First-principles data

Crystal, Space group, System, Theory, Remark, Result
C10H24Cu2N4O8, "P-1, No. 2", pressure: 8 GPa, DFT-LDA, not the ground state; doubtful: the gap is so narrow that the bands may be inverted, harmonic mean of the directional hole effective masses 2.268 m_0
Bi12HfO20, "I23, No. 197", -, GGA-PBEsol, -, harmonic mean of the directional hole effective masses 0.877 m_0
Mo3S4Se2, "Cm, No. 8", pressure: 6 GPa, rev-vdW-DF2, -, harmonic mean of the directional hole effective masses 0.616 m_0
MgCdZn2O4, R3m, -, DFT-LDA, -, harmonic mean of the directional hole effective masses 0.516 m_0
InAl3P4, "P-4m2, No. 115", -, PBEsol+D3, -, harmonic mean of the directional hole effective masses 0.307 m_0
SrPbH2O2ClBr, P3m1, -, DFT-LDA, -, harmonic mean of the directional hole effective masses 1.826 m_0
chalcopyrite AgGaSe2, I-42d, +1.5% shear strain between [110] and [001], r²SCAN, -, harmonic mean of the directional hole effective masses 0.245 m_0; E_strain 0.370 meV/atom; shear stress component 0.323 GPa
γ-MgH2, "Pbcn, No. 60", -0.8% [010] uniaxial strain, TM, -, harmonic mean of the directional hole effective masses 1.158 m_0; E_strain 0.230 meV/atom; uniaxial stress (tension positive) -0.744 GPa